Within optB88-vdW//rev-vdW-DF2, the splitting of surface-bound CCCC into 2 surface-bound C2 fragments on silicon-terminated NbSi2(10-12) (remark: not checked against measurements) is found to have a Δ_rE for separately adsorbed species of 1.01 eV. An O atom (in C5MoO5; bonded to C; 3.4 Å above the adsorbate-free surface's top heavy atom) of reacted Mo(CO)6 (split into C5MoO5 (on Mo and O) and CO (on Mo)) on Mo(110), with half a layer of O in threefold hollows (2×1) (coverage 0.89 per nm²) was studied in PBEsol ΔSCF on r2SCAN+rVV10 geometries (remark: not checked against measurements; other products may be lower), where its O 1s XPS chemical shift (work function of the adsorbate-free surface added) from O bound to C in gas-phase molybdenum hexacarbonyl equals -2.01 eV. Fe on Si's site in 4H-SiC [P63mc] (4H polytype, charge -2, spin 2, on the hexagonal site of Si, about Cs symmetry, nucleus: Si with 4 C at 1.82 to 1.91 Å, 3.07 Å from the atom with the most spin, mean of 2 alike, the higher in isotropic coupling's size of 2 such) was studied in HSE06 (remark: sensitive to the k-mesh; the isotropic part lacks core polarization), where its isotropic part of the ²⁹Si hyperfine tensor equals -4.15 MHz and its anisotropic part b of the silicon-29 hyperfine interaction (where A∥ = a + 2b) equals -0.57 MHz. Within PBEsol on rescaled r2SCAN geometries, B bound to the Si vacancy in titanium disilicide [Fddd, no. 70] (B coordinated by 3 Si and 3 Ti, vacancy formation energy included, B from B2H6 releasing H2, removed Si referenced to elemental Si) (remark: not checked against measurements) is found to have a solution energy without ZPE correction of 2.25 eV and a heat of solution with the ZPE correction calculated in r2SCAN of 1.90 eV. Within r2SCAN with HSE06 band edges, the point defect B_i in rhombohedral aluminium fluoride (remark: a lower state may be missing; an unsure finite-size correction) is found to have a no-phonon line energy for hole trapping by the defect in charge state +2 of 5.40 eV, a reorganization energy for hole capture by the q = +2 defect of 5.09 eV, an average vibrational quantum for hole capture by a center of charge +2 of 74 meV, a S (Huang–Rhys, lower bound) for h⁺ capture at q = +2 of 69.1 and a classical NMP hole-capture barrier (initial charge state +2) of 0.00 eV. Within scalar-relativistic r2SCAN, the isolated neutral Se–Re diatomic system (lowest state found, impact parameter b = 0, vs. E_cm) (remark: not checked against measurements; lacks spin-orbit coupling, which matters here) is found to have a closest-approach distance at 1 eV of 1.788 Å, a closest-approach distance at 3 eV of 1.725 Å, a closest-approach distance at 10 eV of 1.587 Å, a closest-approach distance at 30 eV of 1.401 Å, a closest-approach distance at 100 eV of 1.150 Å and a closest-approach distance at 300 eV of 0.912 Å. non-polar orthorhombic (Pbcn) HfO2 with Ba on 9.38% of the cation sites and compensating vacancies on 4.69% of the O sites (stress-free, one quasi-random Hf29Ba3O61 cell) was studied in r2SCAN+rVV10 (remark: not checked against measurements), where its smallest of the three pseudocubic lattice parameters equals 5.053 Å, its intermediate pseudocubic lattice parameter equals 5.170 Å and its longest pseudocubic axis equals 5.448 Å. Within r2SCAN+rVV10, polar orthorhombic (Pca21) ZrO2 with Sc on 6.25% of the cation sites and compensating vacancies on 1.56% of the O sites ((111) thin film under +2% biaxial strain, one quasirandom Zr30Sc2O63 supercell) is found to have a crystallographic density of 5.746 g/cc and an effective frequency of the polar phonons of 277 cm^-1. Within CCSD(T)//PBE0-D3(BJ), the gas-phase reaction V(OMe)4 + H2O → V(OH)(OMe)3 + MeOH (remark: not checked against measurements; the saddle lies below the separated products; the barrier from the reactants' complex may be much higher) is found to have an enthalpy of activation at 298 K (one step, relative to separated reactants) of 14.1 kJ mol⁻¹. Cl at the Σ3 (111)[1-10] symmetric tilt grain boundary (coherent twin) in fcc Cu (substituting for Cu, 6.02 solute atoms per nm²) was studied in PBEsol + Landauer transport (remark: the same calculation in r2SCAN missed its lab check on pure metals' clean boundaries; the solute hardly binds there; the solute's site lies off the boundary plane; the solute changed the boundary's structure; the solute may have parted the grains; may not be converged), where its solute-induced increase in specific grain boundary resistance equals 4.95 fΩ m², its area-normalized resistance equals 4.97 fΩ m², its mean reflection coefficient for electrons equals 84.7 % and its G/A (Landauer) equals 0.1704 ×10¹⁵ S/m². Within r2SCAN ΔSCF on r2SCAN+rVV10 geometries, an Al atom (in C2H6Al; bonded to 2 C, and to Si of the surface) of reacted AlHMe2 (inserted into a surface Si-Si bond) on H/Si(100)-(2×1) (1 ML, one H per dimer atom) (θ = 0.85 nm⁻²) (remark: its lab check passed, but had no case like this; its calibration, in a metal, may not carry over; other products may be lower) is found to have a BE(Al 2p3/2) relative to E_vac of the surface prior to adsorption (single-line experimental calibration) of 77.59 eV. Within RPBE, Ti on W's site in W [Im-3m] (remark: the same calculation in PBEsol missed its lab check) is found to have a relaxation volume of -0.4 Å³, a biaxial strain coefficient of the formation energy, (110) plane, tensile strain positive of 10 meV/% and a strain coefficient of the formation energy for uniaxial stress along [100], tension positive of 4 meV/%. Within DD-RSH-CAM, Cd on Si's site in Si2ON2 [Cmc21] (remark: a further charge may be stable; the carriers may be the host's own; a charge may not be stable) is found to have a highest stable charge q of 4 e. gaseous ScEtCl2 (name: dichloro(ethyl)scandium) was studied in ωB97M-V//ωB97X-D3(BJ), where its weight of C-centered 2p orbitals in the vertical-ionization hole orbital equals 67 %, its weight of Sc-centered 3d orbitals in the vertical-ionization hole orbital equals 14 %, its weight of H-centered 1s orbitals in the vertical-ionization hole orbital equals 8 %, its contribution from outside the free atoms' occupied shells to the orbital emptied by vertical ionisation equals 5 % and its RMS radius of the orbital vacated by vertical ionization equals 1.5 Å. Within HSE06-D3(BJ)//r2SCAN+rVV10, the etch step (*Ge)(*Si)SiCl2 + Cl(g) → (*Si)SiCl3 + *Ge• (Cl• breaking the Si-Ge back bond, from the Si side; once the site has reacted with 1 Cl2) on Si0.5Ge0.5(100)-(2×1), with one Cl on each dimer atom (1.22 nm² cell) (remark: this method missed its lab check on barriers; includes the strain of a crowded layer; its electronic state is in doubt; one random arrangement of the alloy; semilocal DFT tends to lower or remove radicals' barriers; the saddle covers only a later part of the step; the saddle covers only part of the step) is found to have a reverse barrier of 0.97 eV. Within ωB97M-V//ωB97X-D3(BJ), cleavage of the Se(SH)–SH bond in gas-phase Se(SH)2 (remark: not checked against measurements) is found to have a BDE(0 K) of 2.14 eV. Within ωB97M-V/SMD//B3LYP-D4, the aqueous-phase attack of the H2F3⁻ ion that cleaves the Si–N bond of Si(NHSiH3)2F-NHSiH3 (a cluster representing silicon nitride) (3 added explicit waters, c(etchant) = 1 mol/L, along the associative path) (remark: this method missed its lab check) is found to have a third-step (Si–N bond scission) transition-state electronic energy relative to the reactants at infinite separation of -66.2 kJ mol⁻¹ and an electronic energy ΔE of the product complex referenced to the free reactants of -135.2 kJ mol⁻¹. interstitial O in amorphous InGaZnO4 (cooled at 3 K/ps) (at a site where it rests at charge 0 as a peroxide ion, with O bonded to Zn at 1.97 Å, Ga at 2.11 Å, In at 2.29 Å, and O bonded to Zn at 2.08 Å, Zn at 2.14 Å, Fermi level at the conduction band minimum, against ½O2) was studied in HSE06 (remark: a learned potential made the glass; not checked against measurements, and a related check on crystals missed; one site in one model; includes a lasting rearrangement of the glass), where its E_f (q = 0) equals 1.13 eV. C bound to the Si vacancy in cobalt monosilicide [P213, no. 198] (nearest neighbors of C: 7 Co) was studied in r2SCAN, where its minimum C-Co distance equals 2.02 Å and its d(C–V_Si) with the vacancy at the nearest ideal Si site equals 0.21 Å. oxygen vacancy (V_O) close to the interface between amorphous Al2O3 and amorphous InGaZn4O7 (mixed Ga/In/Zn coordination (1/1/1), 6.7 Å inside a-InGaZn4O7 from interface 2) was studied in HSE06 (remark: one site in one model; not converged with the cell's size; a lower structure may be missing; this method missed its lab check), where its spacing of the (q/q−1) and (q+1/q) charge transition levels, U_eff = ε(q/q−1) − ε(q+1/q), at q = +1 equals -0.53 eV. O migration by the interstitial mechanism in Nb [Im-3m] (under 1 bar each of H2O and H2, as if the solution stayed dilute and no compound formed) was studied in PBEsol + harmonic transition-state theory on rescaled r2SCAN geometries and vibrations (remark: the same calculation in r2SCAN missed its lab check on diffusivities; beyond the dilute limit, so only a formal value), where its log₁₀ of the permeability Φ (atoms m⁻¹ s⁻¹) at 100 °C equals 26.4, its log₁₀ of the permeability Φ (atoms m⁻¹ s⁻¹) at 400 °C equals 23.7 and its log₁₀ of the permeability Φ (atoms m⁻¹ s⁻¹) at 800 °C equals 22.7. Within PBE0-D3(BJ)/SMD//B3LYP-D4, the hydrolysis of the Si-H bond of Si(SiH3)(SnH3)(OH)-H (SiGeSn cluster model) in water (adduct-free direct route in pure H₂O, 3 explicit waters in addition to the reactants) (remark: this method missed its lab check) is found to have a ΔG‡ at 25 °C (maximum rise in G from the reactants or any prior minimum) of 101.3 kJ mol⁻¹ and a log10(k_Eyring/s⁻¹) per bond at 25 °C in pure water of -5.0. the gas-phase reaction GaH2(OEt) → GaH3 + MeCHO was studied in PBE0-D3(BJ) (remark: not checked against measurements; the saddle lies below the separated products), where its Δ‡H at 298 K (one step) equals 117.9 kJ mol⁻¹ and its entropy change from reactants to transition state at 298 K and 1 bar, one step equals -8 J/(mol K). Within one-shot HSE06 on r2SCAN+rVV10 orbitals and geometries, a freestanding (010)-oriented nonpolar Pbcn Hf0.5Zr0.5O2 thin film with a thickness of 6 cation layers (hkl relative to a 4.9 Å × 5.7 Å × 5.2 Å cell, alternating Hf and Zr cation planes, each surface covered with 1 H2O per 26 Å² cell) (remark: not checked against measurements; it may have no barrier to the lower form; sensitive to the arrangement of H; only metastable; the k-mesh can miss a band edge) is found to have a bulk-referenced EA on the higher-vacuum-level side of the slab of 2.21 eV and an EA (bulk band edge, lower-vacuum-level surface) of 1.82 eV. an O vacancy in the interfacial region of orthorhombic Hf0.5Zr0.5O2(100) on amorphous SiO2 (4.4 Å into the amorphous SiO2 from interface 1, at a site bonded to 2 Si, Fermi level at the VBM of orthorhombic Hf0.5Zr0.5O2, against O2 molecules) was studied in HSE06 (remark: one site in one model; not checked against measurements), where its E_f (q = +1) equals 1.64 eV and its E_f (q = 0) equals 5.80 eV. the reaction CH2CNH* → CH2CN* + H* on Al-terminated RuAl(100) was studied in harmonic transition-state theory on RPBE//rev-vdW-DF2, where its log10 of the forward rate coefficient in s⁻¹ at 200 °C equals -2.1, its log10 of the forward rate coefficient in s⁻¹ at 300 °C equals 0.7, its log10 of the forward rate coefficient in s⁻¹ at 400 °C equals 2.6, its 300 °C reverse rate constant per site at unit coverages, log10(k/s⁻¹) equals 1.9 and its log10 of the fraction of gas-phase collisions with the surface that lead to reaction at 300 °C equals -2.9. Within ωB97M-V//ωB97X-D3(BJ), the gas-phase dissociative electron attachment e⁻ + isoprene → CH3C(CH2)CHCH⁻ + H (parent molecule: 2-methyl-1,3-butadiene) (remark: not checked against measurements) is found to have a thermochemical threshold E_th(0 K) of 3.59 eV. gaseous InCl2I (name: dichloroiodoindium) was studied in r2SCAN-D4//ωB97X-D3(BJ) (remark: not checked against measurements), where its IE_v equals 10.00 eV, its first adiabatic ionization energy equals 9.68 eV and its AEA equals 2.53 eV. Within r2SCAN ΔSCF on HSE06 geometries, an O atom (bonded to 1 Ga at 1.82 Å and 2 Zn at 1.84 to 1.94 Å; 1.3 Å into the amorphous InGa3Zn2O8 from the interface) in a stack of amorphous HfO2 film on amorphous InGa3Zn2O8 (remark: atoms' shifts narrowly missed their lab check; one small model of the interface) is found to have an O 1s binding energy shift relative to the average inside the amorphous InGa3Zn2O8 of -0.98 eV. One Ne atom in low-k organosilicate glass (SiCOH) with a 1:1 CH3:Si ratio (Si22C22O33H66 supercell) (at the migration bottleneck of one glass model, centred 1.44 Å from the nearest atom before gas insertion, tightest contact 2.37 Å from guest Ne to host H) was studied in rev-vdW-DF2 on r2SCAN+rVV10 geometries (remark: not checked against measurements; the glass is a bond-switching model), where its energy barrier for permeation from the gas phase to the highest saddle point on the most favourable path through the glass equals 0.27 eV and its overall diffusion barrier along the optimal minimum-energy path (MEP) through the glass, referenced to the lowest-energy site equals 0.36 eV. Within LAK on r2SCAN geometries, a Ga atom (bonded to 5 O; 3.51 Å from the defect) at an O vacancy (charge 0; the missing O was bonded to 3 Ga; nearest metals Ga at 1.5 Å, Ga at 1.7 Å, Ga at 2.0 Å, Ga at 2.8 Å and Ga at 3.1 Å) in a-Ga2O3 (remark: such values missed their lab check; a learned potential made the glass) is found to have a nuclear quadrupole coupling constant C_Q of ⁷¹Ga of 22.7 MHz. Al(C2H5) adsorbed on the mixed aluminum/scandium-terminated (111) face of Al3Sc already carrying 13.8 aluminum adatoms per square nanometer (surface cell area 1.16 nm²) was studied in rev-vdW-DF2 (remark: this method missed its lab check on clean surfaces), where its energy of formation from Al(s), CH4(g) and H2(g) equals 1.04 eV and its change in adsorbate binding energy from the clean surface (positive = weakened, negative = strengthened) equals 0.26 eV.